{"compound": "monoclinic Ti9W2O24", "space_group": "C2/m", "method": "r²SCAN+U", "average volume per atom [A^3/atom]": 12.0}
{"compound": "orthorhombic Hf2Pd4Pt9", "space_group": "Cmmm", "method": "r²SCAN", "average volume per atom [A^3/atom]": 15.7}
{"compound": "CsTi24B24O8N8", "space_group": "P-6m2", "method": "r²SCAN+rVV10", "net magnetic moment μ [μB per atom]": 0.00}
{"compound": "orthorhombic NaCoMnO4", "space_group": "Pmmn", "system": "element: Na, temperature: 600, vacancies: 2", "method": "PET-OMat corrected by r²SCAN, by classical dynamics", "log₁₀ of the sodium self-diffusion coefficient (or its upper limit) from molecular dynamics with a DFT-corrected interatomic potential at 600 K with 2% of Na sites vacant [cm²/s]": -6.02, "base-10 logarithm of the partial ionic conductivity of sodium at 600 K with 2% of Na sites unoccupied (value or upper bound) [log₁₀ of S/cm]": -1.10}
{"compound": "InAlAs2", "space_group": "Pna21", "method": "r²SCAN+rVV10", "bulk modulus B [GPa]": 69}
{"compound": "CsLaAu2Bi2", "space_group": "P63/mmc", "system": "(0001) surface, another cut", "method": "r²SCAN", "surface energy σ [J/m²]": 0.51}
{"compound": "monoclinic silicon disulfide", "space_group": "C2/c", "method": "r²SCAN+rVV10", "ΔEf [eV/atom]": -0.75, "lab value": "SiS2 (Ibam): formation enthalpy = -250.6 kJ/mol (298 K)"}
{"compound": "SrZn2As2", "space_group": "P-3m1", "method": "G0W0 with spin-orbit coupling", "calculated band gap [eV]": 1.15}